DFT results

Calculations on the band of the Ge-H stretch of GeH2 bonded to two Si (the lower in wavenumber of 2 such; one mode per cell) at the reacting site before the step Cl* + H* → HCl(g) (with both atoms from the first of two neighbouring top atoms that aren't dimerised (SiH-Cl and GeH-H); each site atom also has an outer H) on Si(001)-(2×1) surface terminated with hydrogen except at the reaction site (slab model with a cell area of 2.4 nm²) with r²SCAN+rVV10 (remark: not checked against measurements; this method's intensities are noisy on Si and Ge, and weak ones by twofold or more) yield an infrared intensity (per cell, field normal to the surface) of 5.0 km/mol.